First-principles data

* RbLi2BiBrCl5 (space group P1, no. 1): LDA (remark: doubtful: it includes the strain energy of another functional's geometry) energy of mixing from RbLi2BiCl6 and RbLi2BiBr6 in the R-3 structure -0.583 meV/atom